* Pb2ThHfS6 (P21/c): r2SCANh mean atomic volume 25.3 Å³ per atom
* HoCu4Al (Cmmm): r2SCAN meta-GGA mean atomic volume 14.9 Å³ per atom
* YSF (P213): HSE06 hybrid DFT calculated band gap 5.06 eV
* TaNi2Be (10-13) surface (P63/mmc), spin-paired calculation: DFT (PBEsol) work function 4.54 eV